1. La3PtSi3 in #2, neutral native Pt interstitial, vs. pure elements, 28 atoms/cell: PET-MAD-S 1.6 (machine-learned potential) defect formation energy -0.15 eV
2. Cu9ZnGa2 in P4/mmm, neutral Zn-on-Cu antisite (site 1 of 4), 48-atom cell, from the pure elements: r²SCAN defect formation energy -0.01 eV
3. Ag9Cu3Sn4 in #6, neutral H in an interstitial position, vs. pure elements, 32 atoms/cell: PBEsol defect formation energy 0.56 eV
4. Cd2SSe in #24, neutral vacant S site (site 1 of 2), vs. pure elements, 32 atoms/cell: PET-MAD-S 1.6+D3(BJ) (machine-learned potential) defect formation energy 3.15 eV
5. La3B4 in #71, neutral vacant B site (site 1 of 2), supercell size: 35 atoms, chemical potential limit: B-rich: HSE06 (remark: doubtful: it includes the strain energy of another functional's geometry) defect formation energy 1.95 eV
6. Ga2Al3PAs4 in R3m, neutral As vacancy (site 4 of 4), 70-atom cell, from the pure elements: r²SCAN+D3(BJ)-ATM defect formation energy 4.29 eV
7. AuCu5Ga2 in #139, neutral Au-on-Cu antisite defect (next to 2 Au, 6 Cu and 4 Ga), vs. pure elements, 32 atoms/cell: HSE06 (remark: doubtful: it includes the strain energy of another functional's geometry) defect formation energy 0.27 eV
8. Au2In2BiSb in #115, neutral vacant In site (site 2 of 2), vs. pure elements, 24 atoms/cell: PBEsol defect formation energy 1.08 eV
9. TiTa3 in P4/mmm, neutral Ti vacancy, 32-atom cell, Ti-rich: PBEsol defect formation energy 2.34 eV
10. Ge4SeTe3 in Cm, neutral Te interstitial, 24-atom cell, from the pure elements: AM05 (remark: doubtful: it includes the strain energy of another functional's geometry) defect formation energy 1.74 eV
11. Bi2Sb2SeTe5 in #12, neutral F in an interstitial position, vs. pure elements, 30 atoms/cell: LDA (remark: doubtful: it includes the strain energy of another functional's geometry) defect formation energy -2.22 eV
12. YAgS2 in #12, neutral vacant Ag site, vs. pure elements, 32 atoms/cell: PET-OMat-S (machine-learned potential) defect formation energy 0.51 eV
13. YNiZn11 in #2, neutral vacant Zn site (next to 2 Ni and 8 Zn), vs. pure elements, 26 atoms/cell: PBEsol defect formation energy 1.26 eV
14. LiHfPtAl in #216, neutral vacant Pt site, vs. pure elements, 32 atoms/cell: r²SCAN defect formation energy 5.61 eV
15. Co8NiB2Si4 in #121, neutral Co-on-B antisite defect, vs. pure elements, 30 atoms/cell: PBEsol defect formation energy 3.48 eV
16. RhPt2Bi4 in #12, neutral Rh-on-Bi antisite defect (5-fold site), vs. pure elements, 28 atoms/cell: r²SCAN+SOC (remark: doubtful: it includes the strain energy of another functional's geometry) defect formation energy 2.02 eV
17. Ti2Ru3Ga in #123, neutral vacant Ga site, vs. pure elements, 24 atoms/cell: BEEF-vdW (remark: doubtful: it includes the strain energy of another functional's geometry) defect formation energy 3.10 eV
18. Ba2UNiO6 in #225, neutral Li in an interstitial position, vs. pure elements, 40 atoms/cell: r²SCAN defect formation energy 0.18 eV
19. Pt5Cu in Cmmm, neutral Pt vacancy (site 1 of 3), 36-atom cell, Pt-rich: MS-PBEl (remark: doubtful: it includes the strain energy of another functional's geometry) defect formation energy 1.70 eV
20. Ti2Ga in #139, neutral Ti-on-Ga antisite defect, supercell size: 27 atoms, chemical potential limit: Ga-rich: LDA (remark: doubtful: it includes the strain energy of another functional's geometry) defect formation energy 1.62 eV
21. Pt3Au2 in #164, neutral vacant Pt site (next to 6 Au and 6 Pt), supercell size: 35 atoms, chemical potential limit: Au-rich: r²SCAN defect formation energy 1.18 eV
22. W3Rh5 in Amm2, neutral W vacancy (site 2 of 3), 32-atom cell, W-rich: r²SCAN defect formation energy 1.95 eV
23. Ti5Cu3Al2 in #156, neutral vacant Cu site (site 1 of 3), vs. pure elements, 40 atoms/cell: r²SCAN defect formation energy 1.31 eV
24. LaRhNiSnSb in #129, neutral Rh-on-Sb antisite defect, vs. pure elements, 30 atoms/cell: r²SCAN+SOC (remark: doubtful: it includes the strain energy of another functional's geometry) defect formation energy 2.61 eV